DFT results

* rutile SnO2 in P42/mnm, Ti on Sn's site, charge +1, spin 1/2, about C2v symmetry, nucleus: Ti with 6 O at 1.85 to 2.21 Å, part of the defect, 2.21 Å from the atom with the most spin: PBEsol on HSE06 geometries (remark: not checked against measurements) quadrupole coupling eQVzz/h of ⁴⁷Ti -16.9 MHz
* anatase titanium dioxide in I4_1/amd, iron atom occupying a titanium lattice site, charge -2, spin 2, about D2d symmetry, nucleus: Ti with 6 O at 1.83 to 2.00 Å, 3.75 Å from the atom with the most spin, mean of 4 alike: r2SCAN on HSE06 geometries (remark: not checked against measurements) quadrupole coupling eQVzz/h of ⁴⁷Ti -23.6 MHz
* m-zirconia, titanium atom occupying a zirconium lattice site, charge +2, spin 1, about C1 symmetry, nucleus: Ti with 7 O at 1.89 to 2.17 Å, part of the defect, 2.11 Å from the atom with the most spin: PBEsol on HSE06 geometries (remark: not checked against measurements; a lower, rearranged state exists) quadrupole coupling eQVzz/h of ⁴⁷Ti -19.5 MHz
* hexagonal gallium nitride, titanium atom occupying a gallium lattice site, charge 0, spin 1/2, about Cs symmetry, nucleus: Ti with 4 N at 1.99 to 2.04 Å, part of the defect and with the most spin: PBEsol on HSE06 geometries (remark: not checked against measurements) quadrupole coupling eQVzz/h of ⁴⁷Ti 27.5 MHz